DFT results

| compound | space group | functional | formation enthalpy [eV atom⁻¹] | experiment |
|---|---|---|---|---|
| AlMgSr₂ | R3m | r²SCAN+SOC | -0.06 | - |
| AgGa2BiTe2 | I-4m2 | DFT-PBEsol | -0.10 | - |
| P₂Te₅ | C2/m | r²SCAN+D3(BJ) | 0.14 | - |
| NiRhCa | Imma | PET-OMat-S (machine-learned potential) | -0.34 | - |
| SrMgPd6 | P4/mmm | SOGGA | -0.32 | - |
| CaTiB4 | P6/mmm | optB88-vdW | -0.64 | - |
| CuAgF₆ | R-3 | DFT-HSE06 | -1.19 | - |
| BaSi₂ | P6₃mc | DFT-r2SCAN | -0.36 | BaSi2 (Pnma): formation enthalpy -36.6 kcal/mol (298 K) |
| RhRuZr₂ | Fm-3m | DFT-PBEsol | -0.68 | - |
| In2Ga3BP6 | Pmm2 | PET-MAD-S 1.6 (machine-learned potential) | -0.30 | - |
| AlPtGe | F-43m | TPSS | -0.59 | - |
| Sn₃TeS₂Se₃ | P3m1 | HSE06+D3(BJ) | -0.42 | - |